Simulation summary

We ran PBEsol ΔSCF on r2SCAN geometries on a vacancy–In defect pair (Va<sub>Se</sub>–In<sub>Zn</sub>) in zinc-blende ZnSe in F-43m, #216 (charge +1, atom: In with 3 Se at 2.83 to 2.84 Å and 3 Zn at 3.55 to 3.62 Å, part of the defect) (remark: such values missed their lab check, which had only other elements) and found that its In 3d core-level binding energy shift relative to substitutional In on the Zn site in charge state +1 is -0.69 eV.
When a free-standing (101) slab of tetragonal (P42/nmc) HfO<sub>2</sub> with 3 cation layers (indexed on a 3.6 × 3.6 × 5.2 Å cell, with 4 × (O replaced by 2 F) on each face per 45 Å² cell) is calculated with HSE06 on r2SCAN+rVV10 geometries (remark: not checked against measurements; the bare film is only metastable; it may have no barrier to the lower form; only metastable), the surface reaction energy for HF on the bare film, per O swapped for 2 F with H<sub>2</sub>O eliminated (negative if downhill) is -1.218 eV and the ΔIP vs. bare film (bulk VBM reference, mean of both surfaces) is 3.10 eV.
When the saddle point for B migration into the Si/Ti-terminated (210) surface of TiSi (axes b < c < a, 1.0 B atoms/nm², between its most stable site up to 2.15 Å deep and that 2.15 to 4.3 Å deep) is calculated with rev-vdW-DF2, the Δz of B from the topmost clean-surface atoms (positive outward) is -4.00 Å, the shortest d(B–Si) is 1.98 Å, the shortest d(B–Ti) is 2.01 Å and the Bader effective charge of B is -1.53 e.
We ran r2SCAN on an O atom (bonded to 3 In and 1 Zn; 2.85 Å from the defect) at an O vacancy holding two H (charge 0; as two H on metals; the missing O was bonded to 2 In and 1 Zn; nearest metals Zn at 1.9 Å, In at 2.2 Å, In at 2.4 Å, Zn at 3.2 Å and In at 3.4 Å) in amorphous InZnO_x (In/Zn = 5/1) (remark: such values missed their lab check; a learned potential made the glass; the structure isn't a minimum in HSE06) and found that its ¹⁷O C_Q is 1.45 MHz and its electric-field-gradient (EFG) asymmetry η is 0.83.
We ran HISS on Ta substituting for Al (Ta<sub>Al</sub>) in alpha-Al<sub>2</sub>O<sub>3</sub> (net spin 1 μB at charge +1 and 2 μB at charge 0) (remark: such barriers missed their lab check, and real ones can be far lower) and found that its electron capture barrier E<sub>b</sub> (classical, CCD, initial charge state q = +1) is 0.91 eV and its Marcus electron-capture barrier, q = +1 is 0.88 eV.
When the transition structure for forming NiCl and GeH<sub>3</sub>Cl from NiCl<sub>2</sub> and GeH<sub>3</sub> by gas-phase abstraction (doublet path, step 1 of 2) is calculated with ωB97X-D3(BJ), the Ni–Cl distance (bond broken in the reaction) is 2.09 Å, the Mayer bond order for the nickel–chlorine bond that undergoes cleavage in the reaction is 0.87, the germanium–chlorine distance for the bond that the reaction forms is 2.70 Å and the Mayer bond order of the Ge–Cl bond formed in the reaction is 0.30.
When an O atom (bonded to 2 In and 1 Ga at 1.83 to 2.12 Å) in amorphous InGaO_x (In/Ga = 1/1) (defect-free, quenched sample 6) is calculated with r2SCAN (remark: such values missed their lab check; a learned potential made the glass), the ¹⁷O C_Q is -2.17 MHz and the electric-field-gradient (EFG) asymmetry η is 0.85.
When an O atom (bonded to 1 Al at 1.79 Å and 1 Ta at 1.87 Å with an angle of 144°; bonded to the added Al; 2.0 Å into the amorphous Ta2O5 from the electrode's outer plane) at Al on Ti's site (0.3 Å outside the electrode's outer plane) in a stack of a-Ta<sub>2</sub>O<sub>5</sub> between two TiN(001) contacts (5.2 extra O/nm²) is calculated with PBEsol ΔSCF on r2SCAN geometries (remark: atoms' shifts narrowly missed their lab check; one small model of the interface), the O 1s core-level shift relative to the same atom in the defect-free structure is 0.12 eV, the contribution of initial-state effects to the oxygen 1s XPS shift compared with the same atom without the defect is -0.47 eV and the final-state term of ΔE<sub>B</sub>(O 1s) relative to the same atom in the defect-free model is 0.59 eV.
When hexagonal 2H-MoTe<sub>2</sub> (P63/mmc) with Te sites 2.08% occupied by Si (5.4×10²⁰ dopants/cm³) (bulk layered crystal, periodic array of neutral dopants, at the undoped r2SCAN+rVV10 lattice, no spin-orbit coupling) is calculated with TASK on r2SCAN+rVV10 geometries (remark: not checked against measurements), the theoretical E<sub>g</sub>(doped) − E<sub>g</sub>(undoped), taken between host-like band edges is 0.012 eV.
When a bilayer of α-In2Se3-type In2S3 (fourfold side down) on α-In2Se3-type In2S3 (fourfold side up) in AcBbA AbBcA stacking (at -4% biaxial strain, sites lettered from the bottom, anions in capitals) is calculated with HSE06-D3(BJ) on r2SCAN+rVV10 geometries (remark: not checked against measurements; a layer's own planes slip at some shifts, so it may keep its form only by symmetry; sensitive to the layer spacing, which this method didn't relax), the E<sub>rel</sub> w.r.t. AcBbA BcCaB stacking is 108.88 meV per unit cell.
We ran RPBE//rev-vdW-DF2 on the dissociation of adsorbed Si<sub>3</sub>H<sub>8</sub> into adsorbed SiH<sub>3</sub>SiHSiH<sub>3</sub> and H on the F-covered, Si-terminated Mo<sub>3</sub>Si(110) surface (14.8 F nm⁻²) (1.35 nm² cell) (remark: not checked against measurements; the surface itself rearranges; the layer rearranges into a lower form than its reference; it may split as it lands; may include a further rebuilding of the surface) and found that its reaction energy relative to isolated adsorbed species, without coadsorbate interactions is 1.22 eV.
We ran LAK on r2SCAN geometries on a Zn atom (bonded to 4 O; 3.38 Å from the defect) at interstitial H (charge -1; as H on metal; nearest metals Zn at 1.6 Å, In at 1.9 Å, Zn at 2.4 Å, Zn at 3.1 Å and Zn at 3.4 Å) in amorphous InZnO_x (In/Zn = 1/3) (remark: such values missed their lab check; a learned potential made the glass; usually not the lowest form at this charge; the sign means little, as η is near 1) and found that its zinc-67 quadrupolar coupling C_Q is 17.5 MHz.
We ran HSE06 on Sr on Sb's site in stibnite Sb2S3 in Pnma (on the 4c site with 6 S neighbours at a mean 2.84 Å, with the pure elements as reservoirs) (remark: not checked against measurements) and found that its defect formation energy at mid-gap is -4.01 eV, its q minimizing the formation energy E<sub>f</sub>(q) at E<sub>F</sub> = E<sub>g</sub>/2 above the VBM is -1 e, its formation energy in the +1 charge state with the Fermi level at the valence band maximum is -4.10 eV and its formation energy in the -1 charge state with the Fermi level at the valence band maximum is -3.09 eV.
We ran TASK on r2SCAN geometries on β-Ga<sub>2</sub>O<sub>3</sub> (space group C2/m) doped with 3.2×10²¹ cm⁻³ Ta (8.33% substitution on the Ga sublattice) (periodic array of neutral dopants, site beside 6 O, at the undoped r2SCAN lattice, site symmetry m, no spin-orbit coupling) (remark: not checked against measurements; dopant states pin the Fermi level, so the carrier count is an estimate) and found that its centroid of the second-lowest majority-spin Ta d band in the conduction band, measured from the valence band maximum is 5.57 eV, its second-lowest majority-spin Ta d conduction-band level bottom above the VBM is 5.18 eV, its top of the second-lowest majority-spin Ta d-derived conduction-band level, measured from the valence band maximum is 6.06 eV, its filling fraction of the second-lowest Ta d level in the conduction band for the majority spin is 38 % and its Ta site projection of the second-lowest spin-majority Ta d-derived conduction-band state is 73 %.
When K_i in amorphous Ta<sub>50</sub>N<sub>32</sub>O<sub>18</sub> (relaxed from the largest voids, mean over sites) is calculated with r2SCAN (remark: this method missed its lab check; a learned potential made the glass; some hops end in hardly any well; the glass settled further at some sites; other atoms move most in some hops; single hops understate the barrier to diffusion), the smallest single-jump activation barrier is 2.10 eV and the transition-state solution energy for the easiest hop, relative to bulk potassium is 2.35 eV.
We ran r2SCAN on a Si–Bi defect pair (Si<sub>i</sub>–Bi<sub>Si</sub>) in diamond cubic Si (net spin 0 μB at charge +1 and 1 μB at charge 0, in a metastable form at charge +1) (remark: it has rearranged away from the named sites; such values missed their lab check) and found that its Franck–Condon shift d<sub>FC</sub> in charge state +1, from the geometry of charge state 0 is 0.03 eV, its Huang–Rhys factor in charge state +1, starting from the geometry of charge state 0 is 2.8, its effective mode energy in charge state +1, one-dimensional +1/0 configuration coordinate is 11 meV, its Franck–Condon shift d<sub>FC</sub> in charge state 0, from the geometry of charge state +1 is 0.03 eV, its Huang–Rhys factor in charge state 0, starting from the geometry of charge state +1 is 2.9 and its effective mode energy in charge state 0, one-dimensional +1/0 configuration coordinate is 12 meV.
When the ligand transfer F* + SiF3Cl → Cl* + SiF4, which hands Cl to a top Zn atom (originally bonded to 4 F and 1 O) on fluorinated wurtzite ZnO(10-10) with 11.9 F/nm² (1.34 nm² cell) is calculated with transition-state theory on RPBE//r2SCAN+rVV10 (remark: r2SCAN+rVV10 missed its lab check on barriers; a higher saddle may lie on the way; other bonds change too; the saddle covers only a later part of the step; the saddle may be that of another motion; the surface is metastable, as it has a lower form), the log10 of the gas-surface reaction rate per open site in s⁻¹ at 1 Torr and 150 °C, gas phase as the initial state is -24.1, the log10 of the gas-surface reaction rate per open site in s⁻¹ at 1 Torr and 250 °C, gas phase as the initial state is -19.7 and the log10 of the gas-surface reaction rate per open site in s⁻¹ at 1 Torr and 350 °C, gas phase as the initial state is -16.7.
We ran r2SCAN+rVV10 on Hf adatom on a free-standing 1T-TiS<sub>2</sub> monolayer containing a single top-layer S vacancy (where it lands from above) (remark: the spin state depends on the k-mesh; the atom pulls one of the sheet's from its place) and found that its Hirshfeld moment on Hf is 0.07 μB and its spin moment of the whole cell (N↑ − N↓) is 4 μB.
We ran rev-vdW-DF2 on Al(C2H5)3 adsorbed on Al-terminated θ-CuAl2(001) precovered with 2.2 Me-amd per nm² (1.83 nm² cell, Me-amd: N,N'-dimethylacetamidinate) (remark: this method missed its lab check on clean surfaces; the surface itself rearranges; the layer has a lower arrangement that the search missed; the clean surface's cell may differ in width) and found that its change in adsorbate binding energy from the clean surface (positive = weakened, negative = strengthened) is 0.01 eV.
When a vacancy–Zr defect pair (Va<sub>N</sub>–Zr<sub>Al</sub>) in wurtzite AlN (charge 0, spin 1, about Cs symmetry, nucleus: N with 4 Al at 1.87 to 1.91 Å, 3.56 Å from the atom with the most spin, mean of 2 alike) is calculated with HSE06, the a<sub>iso</sub>(¹⁴N) is 8.99 MHz, the dipolar hyperfine coupling T of ¹⁴N (A∥ = A<sub>iso</sub> + 2T) is 1.38 MHz, the integrated spin magnetization in the atom's Voronoi volume is 0.060 electrons, the spin-up minus spin-down s occupation in the atom's PAW sphere is 0.006 electrons and the net p-electron spin within the atom's projector augmented-wave sphere is 0.034 electrons.
We ran r2SCAN on C on O's site next to interstitial H in HfZrO4 in Pc (on the O site with 2 Hf + 1 Zr neighbours at a mean 2.11 Å, net spin 1 μB at charge +2 and 0 μB at charge +1, in a metastable form at charge +1) (remark: it has rearranged away from the named sites; one charge is never the lowest (negative U); such values missed their lab check) and found that its free-to-bound emission linewidth at 0 K (electron capture in charge state +2) is 0.54 eV.
When H<sub>3</sub>PO<sub>4</sub>-assisted hydrolysis of the Ge–Si bond in the SiGe cluster model GeH(OH)<sub>2</sub>-SiH<sub>3</sub> in aqueous solution (3 further explicit waters, etchant at 1 mol/L, direct path with no adduct) is calculated with r2SCAN-D4/SMD//B3LYP-D4 (remark: this method missed its lab check), the G<sub>rel</sub> of the reactant complex (RC) at 25 °C, with the infinitely separated reactants set to zero is 2.7 kJ mol⁻¹, the relative free energy of the first TS at 25 °C (Ge–O formation, Ge–Si rupture and H transfer, separated reactants taken as zero) is 151.4 kJ mol⁻¹, the free energy at 25 °C of the bond-cleaved intermediate with a new group on the centre, relative to the isolated reactants is 134.2 kJ mol⁻¹, the ΔG(TS2, 2 H transfers) vs. separated reactants at 25 °C is 143.5 kJ mol⁻¹ and the Gibbs energy ΔG of the post-reactive complex relative to the reactants at infinite separation (25 °C) is -17.1 kJ mol⁻¹.
When the gas-phase dissociation Ge(hmds)2⁻ → Ge(hmds) + hmds⁻ (hmds: bis(trimethylsilyl)amido) is calculated with ωB97M-V//ωB97X-D3(BJ) (remark: not checked against measurements), the dissociation energy D_0 is 1.82 eV.
We ran r2SCAN on an O atom (bonded to 3 Ga at 1.85 to 1.91 Å) in amorphous InGaO_x (In/Ga = 1/2) (defect-free, quenched sample 4) (remark: such values missed their lab check; a learned potential made the glass) and found that its ¹⁷O C_Q is 5.39 MHz and its electric-field-gradient (EFG) asymmetry η is 0.53.